Computed values

With r2SCAN meta-GGA, we obtain for CdHgZnSe3 [Cm] an average electron effective mass of 0.06 m_0.
Calculations on tetragonal CdAt2 [#122] with rev-vdW-DF2 yield an average electron effective mass of 0.18 m_0.
With WC, we obtain for monoclinic InYSe3 [#11] an average electron effective mass of 0.22 m_0.
Calculations on orthorhombic VAlO4 [#63] with DFT (PBEsol) (remark: doubtful) yield an average electron effective mass of 2.27 m_0.
With HSE06 hybrid DFT, we obtain for K2Na2SiCN4 [Cm] an average electron effective mass of 0.58 m_0.
Calculations on rhombohedral CuBa2O2F [#166] with r2SCAN meta-GGA yield an average electron effective mass of 1.16 m_0.
With HSE06 hybrid DFT, we obtain for monoclinic Hf2SnSiO8 [#12] an average electron effective mass of 0.41 m_0.
Calculations on rhombohedral In2ScKBr6 [#146] with DFT (PBEsol) (remark: doubtful) yield an average electron effective mass of 2.67 m_0.
With HLE16, we obtain for monoclinic GaInSeS [#6] an average electron effective mass of 0.75 m_0.
Calculations on trigonal ScKSSe [#156] with WC (remark: doubtful) yield an average electron effective mass of 1.06 m_0.
Calculations on CaMg2PAs [P3m1] with DFT-LDA yield an average electron effective mass of 0.38 m_0.
With r2SCAN+D3(BJ), we obtain for rhombohedral ScFClI [#160] (remark: doubtful) an average electron effective mass of 1.55 m_0.
With GLLB-SC, we obtain for rhombohedral Ba2SbBr [#166] an average electron effective mass of 0.46 m_0.
With r2SCAN meta-GGA, we obtain for Cs2AcLaTeS3 [Pm] (remark: doubtful) an average electron effective mass of 0.57 m_0.
Calculations on tetragonal MgTl2GeS4 [#121] with HSE06 hybrid DFT yield an average electron effective mass of 0.31 m_0.
With DFT (PBEsol), we obtain for monoclinic MgP2O6 [#12] an average electron effective mass of 0.47 m_0.
With r2SCAN meta-GGA, we obtain for cubic AgLiNaP [#216] an average electron effective mass of 0.05 m_0.
With r2SCAN meta-GGA, we obtain for Mg2In2IBr3Cl2 [Fmmm] an average electron effective mass of 0.32 m_0.
Calculations on LiIrO2 [P-3m1] with r2SCAN+D3(BJ)-ATM yield an average electron effective mass of 0.77 m_0.
With r2SCAN meta-GGA, we obtain for tetragonal Ga5NAs4 [#82] an average electron effective mass of 0.06 m_0.
Calculations on Ca4P2HI [R-3m] with r2SCAN meta-GGA yield an average electron effective mass of 0.60 m_0.
With r2SCAN meta-GGA, we obtain for Ba2SrCdS4 [P2/m] an average electron effective mass of 0.27 m_0.
With DFT (PBEsol), we obtain for rhombohedral InCsS2 [#166] an average electron effective mass of 0.20 m_0.
Calculations on monoclinic ScSbSe3 [#11] with DFT (PBEsol) yield an average electron effective mass of 0.58 m_0.
With DFT (PBEsol), we obtain for rhombohedral Zn2HgPbS4 [#160] an average electron effective mass of 0.70 m_0.
With r2SCAN meta-GGA, we obtain for tetragonal GaNaGeO4 [#82] an average electron effective mass of 0.41 m_0.
With DFT (PBEsol), we obtain for orthorhombic TaCa2RbO5 [#71] an average electron effective mass of 1.03 m_0.
With AK13, we obtain for Ga3AlAs2Sb2 [P3m1] (remark: doubtful: the gap is so narrow that the bands may be inverted) an average electron effective mass of 0.07 m_0.
With WC, we obtain for triclinic Al2Cd2CaSe6 [#1] an average electron effective mass of 0.22 m_0.
With DFT-LDA, we obtain for monoclinic CdZnMgSe3 [#4] an average electron effective mass of 0.12 m_0.
Calculations on NaLiLaScTe4 [P2/m] with r2SCAN+rVV10 (remark: doubtful) yield an average electron effective mass of 0.54 m_0.
With DFT-LDA, we obtain for rhombohedral Al4PAs2Sb [#160] an average electron effective mass of 0.32 m_0.